First-principles data

short-circuited TiN(111)/Hf0.5Zr0.5O2(001)/TiN(111) capacitor with a polar Pca2_1 film and Ti-terminated electrodes, 8 cation planes thick, ordered alloy, rock-salt TiN strained to fit the film, single domain, polarization counted from cubic fluorite, with Al in place of all the outermost cations and 1/2 O removed for each outermost cation at its top interface, polarized away from the top interface by spin-polarized r2SCAN+rVV10 on geometries relaxed without spin (remark: the same calculation in HSE06 missed its lab check; the film became distorted at an interface) → electron SBH at the interface on the tail side of the polarization vector 1.52 eV, electron injection barrier at the electrode to which the polarization points 0.37 eV, hole injection barrier at the electrode from which the polarization points away 3.06 eV, Schottky barrier for holes Φ_Bp (P toward the contact) 4.22 eV
shorted parallel-plate capacitor made of (0001)-oriented WZ Al0.67Sc0.33N and (111)-oriented, titanium-terminated TiN electrodes, 8 cation planes thick, ordered alloy with zigzag chains of the rarer cation, rock-salt TiN strained to fit the film, single domain, with In in place of all the outermost cations at its top interface, polarized away from the top interface by HSE06 band edges on the r2SCAN+rVV10 line-up (remark: this method missed its lab check; the electrode is strained by up to 5.6%; an interface reacted) → electron SBH at the interface on the tail side of the polarization vector 2.28 eV, electron injection barrier at the electrode to which the polarization points 2.00 eV, hole injection barrier at the electrode from which the polarization points away 1.82 eV, Schottky barrier for holes Φ_Bp (P toward the contact) 2.10 eV
shorted metal-ferroelectric-metal structure of Pca2_1 Hf0.5Zr0.5O2(001) with Mo(110) as top and bottom electrodes, 8 cation monolayers, chemically ordered alloy, epitaxially strained bcc Mo, ideal abrupt monodomain, nonpolar reference cubic fluorite, Ta substituted for the electrode metal in the plane next to the film at the top interface, P pointing toward the bottom, away from the top interface by PBEsol on r2SCAN+rVV10 geometries (remark: the same calculation in HSE06 missed its lab check) → electron SBH at the interface on the tail side of the polarization vector 1.09 eV, electron injection barrier at the electrode to which the polarization points 1.27 eV, hole injection barrier at the electrode from which the polarization points away 2.95 eV, Schottky barrier for holes Φ_Bp (P toward the contact) 2.77 eV
metal-ferroelectric-metal stack of (001)-oriented Pca2_1 Hf0.5Zr0.5O2 and Rh(001) electrodes at zero bias, single-domain ordered-alloy film of 8 cation layers, abrupt interfaces, fcc-Rh coherently strained to the film, cubic fluorite as the polarization reference by LDA on r2SCAN+rVV10 geometries (remark: the same calculation in HSE06 missed its lab check; the electrode is strained by up to 6.2%; an electrode reconstructed) → electron SBH at the interface on the tail side of the polarization vector 1.81 eV, electron injection barrier at the electrode to which the polarization points 2.46 eV, hole injection barrier at the electrode from which the polarization points away 2.18 eV, Schottky barrier for holes Φ_Bp (P toward the contact) 1.53 eV
FE Hf0.5Zr0.5O2(001) (Pca2_1) between Si-terminated CoSi2(001) plates with no voltage across them, 8 cation planes thick, ordered alloy, fluorite-type CoSi2 strained to fit the film, abrupt single-domain model, polarization counted from cubic fluorite, with 1/2 N added for each outermost cation at its top interface, polarized away from the top interface by TASK on r2SCAN+rVV10 geometries (remark: the same calculation in HSE06 missed its lab check; the electrode is strained by up to 5.1%) → electron SBH at the interface on the tail side of the polarization vector 1.44 eV, electron injection barrier at the electrode to which the polarization points 1.90 eV, hole injection barrier at the electrode from which the polarization points away 3.87 eV, Schottky barrier for holes Φ_Bp (P toward the contact) 3.41 eV
wurtzite Al0.67Sc0.33N(0001) thin-film capacitor with its top and bottom Pt(111) electrodes shorted together, 8 cation planes thick, ordered alloy with zigzag chains of the rarer cation, fcc Pt strained to fit the film, single domain, with In in place of all the outermost cations at its top interface, polarized toward the top interface by PBEsol with a finer k-mesh on r2SCAN+rVV10 geometries (remark: the same calculation in HSE06 missed its lab check; a band edge is near the Fermi level in r2SCAN+rVV10, so carriers may spill into the film) → electron SBH at the interface on the tail side of the polarization vector 1.66 eV, electron injection barrier at the electrode to which the polarization points 2.87 eV, hole injection barrier at the electrode from which the polarization points away 1.29 eV, Schottky barrier for holes Φ_Bp (P toward the contact) 0.08 eV
zero-bias (short-circuit) capacitor with Ir(110) contacts on both faces of a P42/nmc Hf0.5Zr0.5O2(100) layer, 8 cation planes thick, ordered alloy, clamped to the polar phase's lattice, pseudocubic indices, fourfold axis in the plane along the polar phase's long axis, fcc Ir strained to fit the film, abrupt single-domain model by LDA on r2SCAN+rVV10 geometries (remark: the same calculation in HSE06 missed its lab check) → electron barrier height averaged over both interfaces 1.64 eV, p-type SBH (average of both contacts) 2.56 eV
a shorted capacitor of wurtzite Al0.67Sc0.33N (0001) between V-ended VN(111) electrodes, 8 cation planes thick, ordered alloy with zigzag chains of the rarer cation, rock-salt VN strained to fit the film, abrupt single-domain model by self-consistent HSE06 on r2SCAN+rVV10 geometries (remark: the same calculation in HSE06 missed its lab check; an electrode reconstructed; a hybrid is unreliable in the metal) → electron SBH at the interface on the tail side of the polarization vector 1.20 eV, electron injection barrier at the electrode to which the polarization points 2.03 eV, hole injection barrier at the electrode from which the polarization points away 3.03 eV, Schottky barrier for holes Φ_Bp (P toward the contact) 2.21 eV
shorted capacitor of monoclinic (P21/c) HfO2 (001) between RuAl(110) electrodes, 8 cation planes thick, clamped to the polar phase's lattice, twofold axis a along the polar phase's long axis, CsCl-type RuAl strained to fit the film, abrupt single-domain model by LDA on r2SCAN+rVV10 geometries (remark: the same calculation in HSE06 missed its lab check) → electron barrier height averaged over both interfaces 1.20 eV, p-type SBH (average of both contacts) 2.78 eV
a shorted capacitor of polar (Pca21) Hf0.5Zr0.5O2 (001) between C-ended TaC(111) electrodes, 8 cation planes thick, ordered alloy, rock-salt TaC strained to fit the film, single domain, polarization counted from cubic fluorite by r2SCAN+rVV10 (remark: the same calculation in HSE06 missed its lab check; an electrode reconstructed; an interface reacted) → electron injection barrier at the electrode to which the polarization points 2.63 eV, Schottky barrier for holes Φ_Bp (P toward the contact) 2.04 eV
a shorted capacitor of wurtzite Ga0.67Sc0.33N (0001) between Zr-ended ZrB2(0001) electrodes, 8 cation planes thick, ordered alloy with zigzag chains of the rarer cation, AlB2-type ZrB2 strained to fit the film, single domain by RPBE on r2SCAN+rVV10 geometries (remark: the same calculation in HSE06 missed its lab check; an interface reacted; carriers spilled into the film in r2SCAN+rVV10, so barriers and fields reflect a pinned band edge, not the interface) → electron SBH at the interface on the tail side of the polarization vector -0.26 eV, electron injection barrier at the electrode to which the polarization points 1.51 eV, hole injection barrier at the electrode from which the polarization points away 3.44 eV, Schottky barrier for holes Φ_Bp (P toward the contact) 1.67 eV
short-circuited Pt(001)/BaTiO3(001)/Pt(001) capacitor with a tetragonal P4mm film, 17 cation planes thick, ending in BaO, fcc Pt strained to fit the film, abrupt single-domain model, with La in place of all the outermost cations at its top interface, polarized away from the top interface, reached by spontaneous reversal from the opposite polarity by RPBE on r2SCAN+rVV10 geometries (remark: the same calculation in HSE06 missed its lab check) → electron SBH at the interface on the tail side of the polarization vector 0.94 eV, electron injection barrier at the electrode to which the polarization points 1.04 eV, hole injection barrier at the electrode from which the polarization points away 0.97 eV, Schottky barrier for holes Φ_Bp (P toward the contact) 0.87 eV
shorted metal-ferroelectric-metal structure of Pca2_1 ZrO2(001) with W(110) as top and bottom electrodes, 8 cation planes thick, bcc W strained to fit the film, abrupt single-domain model, polarization counted from cubic fluorite, with 1/2 O removed and 1/2 N added for each outermost cation at its top interface, polarized away from the top interface by r2SCAN+rVV10 (remark: the same calculation in HSE06 missed its lab check) → electron SBH at the interface on the tail side of the polarization vector 1.46 eV, electron injection barrier at the electrode to which the polarization points 1.90 eV, hole injection barrier at the electrode from which the polarization points away 2.95 eV, Schottky barrier for holes Φ_Bp (P toward the contact) 2.51 eV
shorted parallel-plate capacitor made of (0001)-oriented WZ AlN and (111)-oriented, titanium-terminated TiN electrodes, 8 cation planes thick, rock-salt TiN strained to fit the film, abrupt single-domain model, with 2/3 N added for each outermost cation at its top interface, polarized toward the top interface by LDA on r2SCAN+rVV10 geometries (remark: the same calculation in HSE06 missed its lab check) → electron SBH at the interface on the tail side of the polarization vector 1.93 eV, electron injection barrier at the electrode to which the polarization points 2.69 eV, hole injection barrier at the electrode from which the polarization points away 2.41 eV, Schottky barrier for holes Φ_Bp (P toward the contact) 1.66 eV
a shorted capacitor of tetragonal (P4mm) PbTiO3 (001) between VN(001) electrodes, 16 cation planes thick, ending in TiO2 below and PbO above, rock-salt VN strained to fit the film, abrupt single-domain model, polarized toward the top interface by spin-polarized r2SCAN+rVV10 on geometries relaxed without spin (remark: the same calculation in HSE06 missed its lab check; the electrode is strained by up to 5.3%; sensitive to spin; carriers spilled into the film in r2SCAN+rVV10, so barriers and fields reflect a pinned band edge, not the interface; electrons in the film probably pin an interface's barrier) → electron SBH at the interface on the tail side of the polarization vector 0.10 eV, electron injection barrier at the electrode to which the polarization points -0.14 eV, hole injection barrier at the electrode from which the polarization points away 1.94 eV, Schottky barrier for holes Φ_Bp (P toward the contact) 2.18 eV
shorted metal-ferroelectric-metal structure of Pca2_1 ZrO2(001) with Mo(110) as top and bottom electrodes, 8-cation-plane slab, bcc Mo in-plane strained to the film, sharp interfaces, single domain, polarization measured from the cubic fluorite phase, top interface carrying 1/2 fewer O and 1/2 extra N per outermost cation, P toward the top interface by TASK on r2SCAN+rVV10 geometries (remark: the same calculation in HSE06 missed its lab check) → electron SBH at the interface on the tail side of the polarization vector 1.60 eV, electron injection barrier at the electrode to which the polarization points 0.75 eV, hole injection barrier at the electrode from which the polarization points away 3.54 eV, Schottky barrier for holes Φ_Bp (P toward the contact) 4.39 eV
short-circuited Ir(001)/PbTiO3(001)/Ir(001) capacitor with a tetragonal P4mm film, 16 cation layers, TiO2 below, PbO above, fcc Ir lattice-matched to the film, abrupt interfaces, monodomain, polarization oriented away from the top interface by PBEsol on r2SCAN+rVV10 geometries (remark: the same calculation in HSE06 missed its lab check; carriers spilled into the film in r2SCAN+rVV10, so barriers and fields reflect a pinned band edge, not the interface) → electron SBH at the interface on the tail side of the polarization vector 0.59 eV, electron injection barrier at the electrode to which the polarization points -0.47 eV, hole injection barrier at the electrode from which the polarization points away 1.04 eV, Schottky barrier for holes Φ_Bp (P toward the contact) 2.11 eV
short-circuited RuO2(100)/Hf0.5Zr0.5O2(001)/RuO2(100) capacitor with a polar Pca2_1 film and O-terminated electrodes, 8 cation planes thick, ordered alloy, rutile RuO2 strained to fit the film, abrupt single-domain model, polarization counted from cubic fluorite, with 1/2 O added for each outermost cation at its top interface, polarized away from the top interface by HSE06 band edges on the r2SCAN+rVV10 line-up (remark: this method missed its lab check; sensitive to spin; the film became distorted at an interface) → electron SBH at the interface on the tail side of the polarization vector 4.55 eV, electron injection barrier at the electrode to which the polarization points 2.66 eV, hole injection barrier at the electrode from which the polarization points away 1.23 eV, Schottky barrier for holes Φ_Bp (P toward the contact) 3.12 eV
WZ Zn0.67Mg0.33O(0001) between (0001)-oriented zirconium plates with no voltage across them, t = 8 cation layers, cation-ordered alloy (minority species in zigzag chains), Zr (hcp) strained to lattice-match the film, monodomain state by PBEsol with a finer k-mesh on r2SCAN+rVV10 geometries (remark: the same calculation in HSE06 missed its lab check; an interface reacted; carriers spilled into the film in r2SCAN+rVV10, so barriers and fields reflect a pinned band edge, not the interface) → electron SBH at the interface on the tail side of the polarization vector -0.86 eV, electron injection barrier at the electrode to which the polarization points -0.14 eV, hole injection barrier at the electrode from which the polarization points away 2.47 eV, Schottky barrier for holes Φ_Bp (P toward the contact) 1.75 eV
shorted metal-ferroelectric-metal structure of Pca2_1 ZrO2(001) with Ta(110) as top and bottom electrodes, single-domain ferroelectric 8 cation planes thick, misfit taken up by straining bcc Ta, abrupt interfaces, taking P = 0 for cubic fluorite by HSE06 band edges on the r2SCAN+rVV10 line-up (remark: this method missed its lab check) → electron injection barrier at the electrode to which the polarization points 1.84 eV
wurtzite-structured Zn0.67Mg0.33O(0001) thin film with boron-terminated ZrB2(0001) top and bottom electrodes shorted together, 8 cation layers thick, ordered alloy with zigzag minority-cation chains, AlB2-type ZrB2 strained to match the film, abrupt interfaces, single domain by RPBE on r2SCAN+rVV10 geometries (remark: the same calculation in HSE06 missed its lab check; carriers spilled into the film in r2SCAN+rVV10, so barriers and fields reflect a pinned band edge, not the interface) → electron SBH at the interface on the tail side of the polarization vector -1.17 eV, electron injection barrier at the electrode to which the polarization points 0.97 eV, hole injection barrier at the electrode from which the polarization points away 2.97 eV, Schottky barrier for holes Φ_Bp (P toward the contact) 0.82 eV
metal–ferroelectric–metal stack (P4mm KNbO3 (001) film, VN (001) electrodes, short-circuited), 16 cation planes thick, ending in NbO2 below and KO above, rock-salt VN strained to fit the film, started as one domain, polarized toward the top interface, polarity named as it started by PBEsol on r2SCAN+rVV10 geometries (remark: the same calculation in HSE06 missed its lab check; the film split into two opposed domains, so its polarization and field are only means; carriers spilled into the film in r2SCAN+rVV10, so barriers and fields reflect a pinned band edge, not the interface; rough, as the potential in the film isn't linear) → electron SBH at the interface on the tail side of the polarization vector -0.37 eV, electron injection barrier at the electrode to which the polarization points -0.72 eV, hole injection barrier at the electrode from which the polarization points away 1.86 eV, Schottky barrier for holes Φ_Bp (P toward the contact) 2.20 eV
(001)-oriented o-HfO2 (Pca2_1) between two shorted SrVO3(001) electrodes terminated by VO2 planes, 8 metal-cation planes, cubic perovskite SrVO3 coherently strained to the film, abrupt and single-domain, polarization relative to the cubic fluorite phase by RPBE on r2SCAN+rVV10 geometries (remark: the same calculation in HSE06 missed its lab check; the electrode is strained by up to 7.2%; an electrode reconstructed; sensitive to spin) → electron SBH at the interface on the tail side of the polarization vector 2.22 eV, electron injection barrier at the electrode to which the polarization points 3.06 eV, hole injection barrier at the electrode from which the polarization points away 2.38 eV, Schottky barrier for holes Φ_Bp (P toward the contact) 1.54 eV
short-circuited Cr(001)/PbZr0.5Ti0.5O3(001)/Cr(001) capacitor with a tetragonal P4mm film, 16 cation planes thick, ending in (Zr,Ti)O2 below and PbO above, ordered alloy, bcc Cr strained to fit the film, abrupt single-domain model, polarized toward the top interface by HSE06 band edges on the r2SCAN+rVV10 line-up (remark: this method missed its lab check; sensitive to spin) → electron SBH at the interface on the tail side of the polarization vector 0.79 eV, electron injection barrier at the electrode to which the polarization points 0.63 eV, hole injection barrier at the electrode from which the polarization points away 2.75 eV, Schottky barrier for holes Φ_Bp (P toward the contact) 2.91 eV
short-circuit capacitor model of (001) ZrO2 in the monoclinic P21/c structure, contacted on both sides by IrO2(100) with O termination, 8 cation planes thick, clamped to the polar phase's lattice, twofold axis a along the polar phase's long axis, rutile IrO2 strained to fit the film, single domain by spin-polarized r2SCAN+rVV10 on geometries relaxed without spin (remark: the same calculation in HSE06 missed its lab check; an electrode reconstructed) → electron barrier height averaged over both interfaces 2.08 eV, p-type SBH (average of both contacts) 2.11 eV
a shorted capacitor of wurtzite Zn0.67Mg0.33O (0001) between Hf-ended HfN(111) electrodes, 8 cation planes thick, ordered alloy with zigzag chains of the rarer cation, rock-salt HfN strained to fit the film, single domain by PBEsol with a finer k-mesh on r2SCAN+rVV10 geometries (remark: the same calculation in HSE06 missed its lab check; an interface reacted; carriers spilled into the film in r2SCAN+rVV10, so barriers and fields reflect a pinned band edge, not the interface) → electron SBH at the interface on the tail side of the polarization vector -0.24 eV, electron injection barrier at the electrode to which the polarization points -0.97 eV, hole injection barrier at the electrode from which the polarization points away 1.87 eV, Schottky barrier for holes Φ_Bp (P toward the contact) 2.60 eV
short-circuited Cr(001)/BaTiO3(001)/Cr(001) capacitor with a tetragonal P4mm film, 17 cation planes thick, ending in BaO, bcc Cr strained to fit the film, started as one domain, polarity named as it started by RPBE on r2SCAN+rVV10 geometries (remark: the same calculation in HSE06 missed its lab check; the film split into two opposed domains, so its polarization and field are only means; carriers spilled into the film in r2SCAN+rVV10, so barriers and fields reflect a pinned band edge, not the interface; rough, as the potential in the film isn't linear) → electron SBH at the interface on the tail side of the polarization vector -0.47 eV, electron injection barrier at the electrode to which the polarization points -0.48 eV, hole injection barrier at the electrode from which the polarization points away 2.30 eV, Schottky barrier for holes Φ_Bp (P toward the contact) 2.31 eV
wurtzite AlN(0001) thin-film capacitor with its top and bottom Pt(111) electrodes shorted together, 8 cation planes thick, fcc Pt strained to fit the film, abrupt single-domain model, with 1 N removed and 1 O added for each outermost cation at its top interface, polarized away from the top interface by RPBE on r2SCAN+rVV10 geometries (remark: the same calculation in HSE06 missed its lab check; an electrode reconstructed) → electron SBH at the interface on the tail side of the polarization vector 2.41 eV, electron injection barrier at the electrode to which the polarization points 3.03 eV, hole injection barrier at the electrode from which the polarization points away 1.96 eV, Schottky barrier for holes Φ_Bp (P toward the contact) 1.34 eV
short-circuited TiN(111)/HfO2(001)/TiN(111) capacitor with a polar Pca2_1 film and Ti-terminated electrodes, 8 cation planes thick, rock-salt TiN strained to fit the film, abrupt single-domain model, polarization counted from cubic fluorite, with 1/2 F added for each outermost cation at its top interface, polarized away from the top interface by HSE06 band edges on the r2SCAN+rVV10 line-up (remark: this method missed its lab check) → electron SBH at the interface on the tail side of the polarization vector 1.74 eV, electron injection barrier at the electrode to which the polarization points 1.68 eV, hole injection barrier at the electrode from which the polarization points away 4.40 eV, Schottky barrier for holes Φ_Bp (P toward the contact) 4.46 eV
a shorted capacitor of tetragonal (P4mm) KNbO3 (001) between Rh(001) electrodes, 16 cation planes thick, ending in NbO2 below and KO above, fcc Rh strained to fit the film, abrupt single-domain model, polarized toward the top interface by PBEsol with a finer k-mesh on r2SCAN+rVV10 geometries (remark: the same calculation in HSE06 missed its lab check; sensitive to the k-mesh; a band edge is near the Fermi level in r2SCAN+rVV10, so carriers may spill into the film) → electron SBH at the interface on the tail side of the polarization vector 0.06 eV, electron injection barrier at the electrode to which the polarization points -0.02 eV, hole injection barrier at the electrode from which the polarization points away 1.49 eV, Schottky barrier for holes Φ_Bp (P toward the contact) 1.57 eV
metal-ferroelectric-metal stack of (111)-oriented Pca2_1 Hf0.5Zr0.5O2 and Pt(111) electrodes at zero bias, 6 cation planes thick, ordered alloy, fcc Pt strained to fit the film, abrupt single-domain model, polarization counted from cubic fluorite, with 1/2 N added for each outermost cation at its top interface, polarized away from the top interface by RPBE on r2SCAN+rVV10 geometries (remark: the same calculation in HSE06 missed its lab check; an electrode reconstructed) → electron SBH at the interface on the tail side of the polarization vector 2.58 eV, electron injection barrier at the electrode to which the polarization points 2.18 eV, hole injection barrier at the electrode from which the polarization points away 1.52 eV, Schottky barrier for holes Φ_Bp (P toward the contact) 1.92 eV
short-circuited Rh(001)/PbZr0.5Ti0.5O3(001)/Rh(001) capacitor with a tetragonal P4mm film, 17 cation layers thick, (Zr,Ti)O2-terminated, ordered alloy, fcc Rh electrodes strained to the film, abrupt single-domain model by RPBE on r2SCAN+rVV10 geometries (remark: the same calculation in HSE06 missed its lab check; the electrode is strained by up to 6.0%) → electron SBH at the interface on the tail side of the polarization vector 1.26 eV, electron injection barrier at the electrode to which the polarization points 0.35 eV, hole injection barrier at the electrode from which the polarization points away 1.24 eV, Schottky barrier for holes Φ_Bp (P toward the contact) 2.15 eV